1. CsAlTe2 (space group C2/c), (100) surface, 11.1 Å film: sX-LDA (remark: doubtful: it includes the strain energy of another functional's geometry) E_surf 0.2 J/m2
2. MoWZr2C4 (space group P2/m): r2SCAN+D3(BJ) electronic density of states near the Fermi level (within about 0.4 eV) 0.292 states/eV per atom
3. Zn3CuPt (space group C2/c): HSE06 hybrid DFT electronic density of states near the Fermi level (within about 0.4 eV) 0.238 states/eV per atom
4. (100) AuCaSr2 surface (space group Pnma), 11.9 Å film: DFT (PBEsol) workfunction 2.7 eV
5. AuPdZr4 (space group P4/mmm), neutral Pd vacancy, 24-atom cell: r2SCAN meta-GGA electronic density of states near the Fermi level (within about 0.4 eV) 0.672 states/eV per atom
6. Al3ZnSr2 (space group Cm), La-for-Sr substitution (site 2 of 2), 1 in 8: optB88-vdW (remark: doubtful: it includes the strain energy of another functional's geometry) substitutional energy -0.5 eV
7. TiSn2S4Te2 (space group C2/m): rVV10 computed Eg 0.0 eV
8. Pb8S3Se3Te2 (space group Pm), neutral F interstitial, 32-atom cell, from the pure elements: SG4 (remark: doubtful: it includes the strain energy of another functional's geometry) formation energy E_f -1.9 eV
9. Ta5Zr3C8 (space group C2/m), neutral C vacancy (site 1 of 4), 48-atom cell: r2SCAN meta-GGA electronic density of states near the Fermi level (within about 0.4 eV) 0.249 states/eV per atom
10. (110) ordered Mg0.5Zn0.5Sc surface (space group Fm-3m), 4.8 Å film: r2SCAN meta-GGA computed Eg 0.0 eV
11. NiCoFe, thin film exposing the (001) face, about 11 Å thick (on the ordered crystal's own axes), with Al for the outermost Fe: HSE06 hybrid DFT computed Eg 0.0 eV
12. CuNi9Si2 (space group P4/mmm), neutral Ni vacancy (site 4 of 4), 48-atom cell: DFT (PBEsol) electronic density of states near the Fermi level (within about 0.4 eV) 1.076 states/eV per atom, spin polarisation of the electronic states near the Fermi level -19.47 %, net spin magnetisation per cell 6.898 μB, highest spin moment of any atom 0.368 μB
13. UAuCu4 (space group F-43m), neutral Cu-on-U antisite, 24-atom cell, from the pure elements: HSE06 hybrid DFT (remark: not the ground state; doubtful: it includes the strain energy of another functional's geometry) formation energy E_f -0.2 eV
14. Ir2ZrSi (space group Cmcm): DFT (PBEsol) bulk modulus K 250 GPa
15. Al2Sc3YN6 (space group Cm): HSE06 hybrid DFT computed Eg 1.5 eV
16. ZnBaGe, thin film exposing the (11-20) face, about 9 Å thick, with Sr for the outermost Ba: r2SCAN meta-GGA CBM depth below vacuum 3.3 eV
17. Ba2N2Cl (space group C2/c): PET-MAD-S 1.6 (machine-learned potential) Hill shear modulus 22.36 GPa, VRH Young's modulus 56.01 GPa, ω_max(Γ) of the simulation cell 1341 1/cm, Poisson's ratio from the Hill-averaged bulk and shear moduli 0.253, aggregate compressional wave velocity VP 3.806 km/s, polycrystalline shear wave velocity 2.190 km/s
18. zinc-blende tin carbide: DFT (PBEsol) mean atomic volume 16 Å^3/atom
19. Au3PdBa4 (space group Pmm2): r2SCAN meta-GGA mean atomic volume 33 Å^3/atom
20. MoTiV2S8 (space group Pmm2), neutral Mo-on-vanadium antisite defect (site 1 of 2), 24-atom cell: r2SCAN+D3(BJ) electronic density of states near the Fermi level (within about 0.4 eV) 0.353 states/eV per atom, spin polarisation of the electronic states near the Fermi level -3.78 %, net spin magnetisation per cell 4.171 μB, highest spin moment of any atom 0.999 μB
21. Rh2Sc3Mg3 (space group P-62m), neutral Sc-on-Mg antisite defect, 24-atom cell, from the pure elements: r2SCAN meta-GGA formation energy E_f 0.2 eV
22. tetragonal lead titanium oxide: DFT (PBEsol) (remark: doubtful: it relaxed to a cell whose proportions differ from the given one's by over 8%) median energy of optical transitions 5.653 eV
23. Hf6Sn2Ge, (10-10) film, about 13 Å thick (on the ordered crystal's own axes): HSE06 hybrid DFT workfunction 4.0 eV
24. Rb2CdCl2Br2 (space group I4/mmm), (001) surface, 8.4 Å film: HSE06 hybrid DFT computed min. direct gap 4.545 eV
25. ruthenium diboride (space group Pmmn): DFT (PBEsol) electronic density of states near the Fermi level (within about 0.4 eV) 0.256 states/eV per atom
26. SbSe2, Si-for-Sb substitution in a sheet, 1 in 12: r2SCAN meta-GGA workfunction 5.4 eV
27. SnCuSb (space group P3m1): r2SCAN-L electronic density of states near the Fermi level (within about 0.4 eV) 0.422 states/eV per atom
28. Zn6SiGe2O12 (space group P1): WC electron effective mass m* 0.30 mₑ
29. (101) Bi2InTi5 surface (space group I4/mcm), 12.0 Å film: HSE06 hybrid DFT computed Eg 0.0 eV
30. ScSe2, Y-for-Sc substitution in a sheet, 1 in 12: r2SCAN meta-GGA substitutional energy -0.4 eV
31. CaIr2SiGe (space group I4mm), neutral Ca vacancy, 25-atom cell, from the pure elements: PET-OMat-S (machine-learned potential) formation energy E_f 3.0 eV
32. ordered SiS0.5Se1.5 (space group C2/m): BEEF-vdW (remark: doubtful: it includes the strain energy of another functional's geometry) formation energy per atom -0.5 eV per atom